Simulation summary

- Ga interstitial in a-Mo2C, largest-void insertion with ionic relaxation, mean of the per-site values: r2SCAN (remark: a learned potential made the glass) net Bader charge on Ga at the saddle point of the lowest-barrier jump 0.01 e, volume of the Bader basin of Ga at the easiest hop's saddle 12.5 Å^3, Ga magnetic moment at the saddle point of the easiest hop 0 Bohr magnetons, nearest-neighbor distance of Ga at the saddle point of the lowest-barrier hop 2.12 angstrom
- zinc-blende GaSb (F-43m), vacancy of Ga next to a vacancy of Sb, charge 0, atom: Ga with 3 Sb at 2.60 to 2.62 Å, 3.2 Å from the defect: r2SCAN ground-state q_Bader(Ga) 0.31 e
- (0001) face of wurtzite-structure ZnO after hydroxylation, carrying 5.6 OH bridges per nm², Ga atom (in CH4GaO; bonded to O and C, and to 2 O of the surface) of the adsorbed product of the step O-GaMe2* + H2O → O-GaMe(OH)* + CH4 (earlier: GaMe3 binds at O-H and loses Me as CH4), at a coverage of 0.92/nm²: r²SCAN on r²SCAN+rVV10 geometries (remark: the slab has an unscreened polarization field; the product may have lower forms) Bader atomic charge q(Ga) in the electronic ground state 1.68 e, QTAIM charge of Ga in the presence of the core hole, including the hole's charge 2.02 e, adsorbate's uptake of Bader electrons in response to core ionisation (overstates the charge transfer) 0.36
- hydroxylated (010) surface of β-Ga2O3 with OH densities of 5.8 nm⁻² (terminal) and 5.8 nm⁻² (bridging), surface Ga atom (bonded to 5 O, and to O of the adsorbate; 1.8 Å below the adsorbate-free surface's top heavy atom) beside the adsorbed product of the step O-GaEt2* + H2O → O-GaEt(OH)* + C2H6 (earlier: GaEt3 binds at O-H and loses Et as C2H6), at a coverage of 0.73/nm²: r²SCAN on r²SCAN+rVV10 geometries (remark: the product may have lower forms) Bader atomic charge q(Ga) in the electronic ground state 2.00 e, QTAIM charge of Ga in the presence of the core hole, including the hole's charge 2.41 e
- tetragonal Al3 Ru2 (I4/mmm), vacancy-mediated migration of Ga, substitutional on the Ru site, paired with V_Ru: r2SCAN Bader atomic charge of gallium in the transition-state configuration -0.83 e, Ga magnetic moment at the saddle point 0 Bohr magnetons, relaxation volume at the saddle point 7.6 Å^3, closest Ga-Al contact in the saddle-point configuration 2.61 angstrom, closest Ga-Ru contact in the saddle-point configuration 2.78 angstrom